{"formula": "BaMnNiP2", "sg": "I-4m2", "xc": "hybrid DFT (HSE06)", "density of states N(E) averaged over approximately EF ± 0.4 eV [states/eV per atom]": 0.313}